First-principles data

YIn2BiSeS3 in Pm
functional: HLE17
average electron effective mass: 0.35 m_0

Ag2AlBS4 in I-4
functional: LAK
average electron effective mass: 0.33 m_0